Computed values

| formula | space group | theory | result |
|---|---|---|---|
| B2EuRh2 | I4/mmm, no. 139 | PBE | largest atom-resolved magnetic moment 6.70 μ_B; Js 1.05 T; abs((N_↑ − N_↓)/(N_↑ + N_↓)) at EF 48 %; magnetic energy difference ΔE = E_other − EFM (lowest-energy other order) 2 meV per magnetic atom |
| Zr3Be2C3 | R3m | r2SCAN | net magnetization 0.00 μB per atom |
| Cl2KMg2P | P-3m1, no. 164 | r²SCAN+rVV10 | average volume per atom 25.7 Å^3/atom |
| Pt2RbS2 | P-6m2, no. 187 | HSEsol | theoretical Eg (direct) 2.14 eV; theoretical band gap with SOC 2.01 eV; crystallographic density Dx 7.17 g/cc; signed distance to the hull of all other phases (positive above) 98 meV per atom |
| MgBeMnO4 | Pnma | r²SCAN+U | G 107 GPa; Young's modulus (Y) 265 GPa |
| AsSeU | P4/nmm, no. 129 | PBE | ΔHf -0.96 eV per atom |
| Li5Cu3S4 | P-43m | r²SCANh | ΔHf -1.05 eV per atom |
| Nb2SnTi2 | R-3m, no. 166 | r2SCAN | crystallographic density Dx 7.31 g/cc; crystal binding energy relative to isolated atoms 5.27 eV per atom; DOS at the Fermi level 0.67 per eV per atom |
| Cl2Na | C2/m, no. 12 | r2SCAN | ΔHf -1.39 eV per atom |
| orthorhombic lanthanum titanium trioxide | - | r2SCAN | ΔHf -3.52 eV per atom |
| Ca2CoGaO5 | C2, no. 5 | r2SCAN | net magnetization 0.22 μB per atom |
| Be2Ca3Ni2P4 | P-3m1, no. 164 | r2SCAN | average volume per atom 17.0 Å^3/atom |